Computed values

When Na2FeAlMo2O10 [P3m1] is calculated with r2SCAN+U, the bulk modulus B is 76 GPa.

When MgAlGeN3 [R3m] is calculated with r2SCAN, the mean atomic volume is 11.4 Å³ per atom.

We ran r2SCAN on MnRhZnAl2 [I4mm] and found that its mean atomic volume is 13.7 Å³ per atom.

We ran r2SCAN on MnPd2Al6 [I4/mmm] and found that its formation enthalpy is -0.39 eV/atom.

We ran r2SCAN+rVV10 on CuMgZnInSe4 [I-4] and found that its mean atomic volume is 24.2 Å³ per atom.

We ran r2SCAN+U on Ni7Fe22O40 [P-1] and found that its magnetic moment per atom is 0.49 μB/atom.

When strontium scandate [Cmcm] is calculated with r2SCAN, the D_calc is 4.56 g/cm3, the decomposition energy (negative if stable) is 32 meV/atom and the cohesive energy is 6.65 eV/atom. As measured, SrSc2O4 (Pnma) has a density of 4.59 g/cm³.

We ran r2SCAN+U+rVV10 on Bi2CoO5 [P21] and found that its formation enthalpy is -1.25 eV/atom.

We ran r2SCAN on AlPO4 [I-4] and found that its D_calc is 2.54 g/cm3, its decomposition energy (negative if stable) is 311 meV/atom and its cohesive energy is 5.61 eV/atom. In experiments on AlPO4 (phase not stated), the density is 2.57 g/cm³ (single crystal).

When NiHfSe4 [P-1] is calculated with r2SCAN+rVV10, the D_calc is 7.08 g/cm3, the decomposition energy (negative if stable) is 70 meV/atom and the cohesive energy is 4.61 eV/atom.

When MoMn4C2 [Cmcm] is calculated with r2SCAN, the formation enthalpy is 0.01 eV/atom.

We ran r2SCAN on the (112) facet of Mn3Co4Ge [P4/mmm] and found that its surface energy per unit area is 2.25 J/m².

When Ag2ScAlO4 [P2/m] is calculated with HSE06, the computed E_gap is 2.98 eV.

When palladium monocarbide [P21/m] (NSP calculation) is calculated with r2SCAN+rVV10, the formation enthalpy is 0.08 eV/atom.

We ran r2SCAN on MgNi4Al6SiO16 [I-42d] and found that its decomposition energy (negative if stable) is 11 meV/atom.

When Li27Mg6Mn5N22 [P1] is calculated with r2SCANh, the D_calc is 2.57 g/cm3 and the decomposition energy (negative if stable) is 46 meV/atom.

When NbGe3 [I4/mmm] is calculated with r2SCAN, the mean atomic volume is 17.6 Å³ per atom.

When Ti2GeO6 [P42/mnm] is calculated with HSE06, the mean atomic volume is 10.0 Å³ per atom.

We ran r2SCAN+rVV10 on NbFeNiAs [R3m] and found that its mean atomic volume is 13.3 Å³ per atom.

When TeS7 [P21/c] is calculated with r2SCAN+rVV10, the D_calc is 2.60 g/cm3, the decomposition energy (negative if stable) is 37 meV/atom and the cohesive energy is 2.97 eV/atom.

When CoMnCr2Te6 [P-31m] is calculated with r2SCAN, the shear modulus of elasticity is 21 GPa and the elastic modulus is 53 GPa.

When FeAl2Ge [P21/c] is calculated with r2SCAN, the formation enthalpy is -0.06 eV/atom.

We ran r2SCAN+rVV10 on AuSb4P5 [P-1] and found that its D_calc is 5.74 g/cm3, its decomposition energy (negative if stable) is 40 meV/atom, its cohesive energy is 3.27 eV/atom and its DOS at the Fermi level is 0.08 per eV per atom.

When CuIn2GaO5 [P-6m2] is calculated with r2SCAN, the computed E_gap is 0.42 eV.